GaPt₅ in Cmmm by r2SCAN meta-GGA → reflectance (450 nm) 64 %, reflectance (550 nm) 66 %, reflectance (633 nm) 68 %, reflectance (650 nm) 68 %
ScSrB₁₂ in P4/mmm by r2SCAN meta-GGA → reflectance (450 nm) 32 %, reflectance (550 nm) 32 %, reflectance (633 nm) 30 %, reflectance (650 nm) 29 %
Ta₅HfC₅ in C2/m by r2SCAN meta-GGA → reflectance (450 nm) 47 %, reflectance (550 nm) 50 %, reflectance (633 nm) 49 %, reflectance (650 nm) 49 %
Pd₂CuTe₄ in C2/m by r2SCAN meta-GGA → reflectance (450 nm) 62 %, reflectance (550 nm) 73 %, reflectance (633 nm) 77 %, reflectance (650 nm) 78 %
Ir₂Ni₂Y₂P₃ in I-4m2 by r2SCAN meta-GGA → reflectance (450 nm) 46 %, reflectance (550 nm) 43 %, reflectance (633 nm) 49 %, reflectance (650 nm) 50 %
NiNdO₃ in Pnma by r2SCAN+U → reflectance (450 nm) 12 %, reflectance (550 nm) 15 %, reflectance (633 nm) 21 %, reflectance (650 nm) 23 %
YScZr2Sb2 in I4mm by r2SCAN meta-GGA → reflectance (450 nm) 40 %, reflectance (550 nm) 42 %, reflectance (633 nm) 46 %, reflectance (650 nm) 47 %
Al₃NiSc₃Ge₂ in P-62m by r2SCAN meta-GGA → reflectance (450 nm) 50 %, reflectance (550 nm) 48 %, reflectance (633 nm) 51 %, reflectance (650 nm) 51 %
SnRh₃Sr₃ in Cmcm by r2SCAN meta-GGA → reflectance (450 nm) 45 %, reflectance (550 nm) 53 %, reflectance (633 nm) 54 %, reflectance (650 nm) 53 %
Zn₂Ir₇La₃ in R-3m by r2SCAN meta-GGA → reflectance (450 nm) 57 %, reflectance (550 nm) 61 %, reflectance (633 nm) 65 %, reflectance (650 nm) 66 %
AuNi₃La₂Ge₄ in P-4m2 by r2SCAN meta-GGA → reflectance (450 nm) 42 %, reflectance (550 nm) 48 %, reflectance (633 nm) 46 %, reflectance (650 nm) 46 %
Ag₅Se₂F₂ in C2/m by r2SCAN meta-GGA → reflectance (450 nm) 22 %, reflectance (550 nm) 17 %, reflectance (633 nm) 18 %, reflectance (650 nm) 17 %
AlPtSc₂S in P4/nmm by r2SCAN meta-GGA → reflectance (450 nm) 37 %, reflectance (550 nm) 40 %, reflectance (633 nm) 52 %, reflectance (650 nm) 54 %
GaRuNb in P-62m by r2SCAN meta-GGA → reflectance (450 nm) 56 %, reflectance (550 nm) 59 %, reflectance (633 nm) 60 %, reflectance (650 nm) 60 %
Pd₂SrGe in Pmmn by r2SCAN meta-GGA → reflectance (450 nm) 44 %, reflectance (550 nm) 58 %, reflectance (633 nm) 59 %, reflectance (650 nm) 60 %
GaZn₂Y in P6₃/mmc by r2SCAN meta-GGA → reflectance (450 nm) 62 %, reflectance (550 nm) 66 %, reflectance (633 nm) 64 %, reflectance (650 nm) 64 %
SnGa₄ in I4/mmm by r2SCAN meta-GGA → reflectance (450 nm) 84 %, reflectance (550 nm) 84 %, reflectance (633 nm) 84 %, reflectance (650 nm) 84 %
Ba2YS3 in C2/m by r2SCAN+rVV10 → reflectance (450 nm) 11 %, reflectance (550 nm) 6 %, reflectance (633 nm) 2 %, reflectance (650 nm) 1 %
La3Cu4Ge4 in Immm by r2SCAN meta-GGA → reflectance (450 nm) 50 %, reflectance (550 nm) 48 %, reflectance (633 nm) 47 %, reflectance (650 nm) 47 %
Nb3AuC2 in P63/mmc by r2SCAN meta-GGA → reflectance (450 nm) 48 %, reflectance (550 nm) 56 %, reflectance (633 nm) 62 %, reflectance (650 nm) 64 %
MnTi₃C₂As₂ in P3m1 by r2SCAN meta-GGA → reflectance (450 nm) 45 %, reflectance (550 nm) 47 %, reflectance (633 nm) 50 %, reflectance (650 nm) 50 %
BiY₄AsTe₂ in P2/m by r2SCAN+rVV10 → reflectance (450 nm) 31 %, reflectance (550 nm) 29 %, reflectance (633 nm) 26 %, reflectance (650 nm) 25 %
PdNi₂Co in P4/mmm by r2SCAN meta-GGA → reflectance (450 nm) 65 %, reflectance (550 nm) 69 %, reflectance (633 nm) 75 %, reflectance (650 nm) 76 %
Ta₄C₂AsP in P-6m2 by r2SCAN meta-GGA → reflectance (450 nm) 45 %, reflectance (550 nm) 51 %, reflectance (633 nm) 53 %, reflectance (650 nm) 53 %